First-principles data

According to r²SCAN, Y4C7 (space group P21/c) has an elongation of the Wulff shape of 1.68, an ECS flatness of 1.13, a Wulff area fraction of the main facet family of 32 %, an area-averaged γ of the equilibrium crystal shape (ECS) of 1.236 J/m2, a nanoparticle formation energy (size 5 nm) of -0.293 eV/atom and a Wulff shape sphericity Ψ of 0.87.